SevenNet-0 (machine-learned potential) predicts that CdIn2SnO6 (space group R3) has a softest optical mode frequency at q = 0 (negative if unstable) of 94.77 1/cm.

DFT (r2SCAN) gives Sb2Ge2O7 (space group C2/m) (at 12 GPa) a softest optical mode frequency at q = 0 (negative if unstable) of -99.80 1/cm, an average ε∞ of 5.058 and a long-wavelength refractive index n∞ averaged over polarisation directions of 2.249.